Calculated properties

With HSE, we obtain for Gd$_3$N$_2$S in P$\bar{3}$m1 a calculated band gap of 0.00 eV.

Calculations on Sr2TiNbO6 in P4/mmm with r²SCAN+U yield an interband imaginary permittivity ε″ at 3 eV of 0.11 and an interband imaginary permittivity ε″ at 5 eV of 4.2.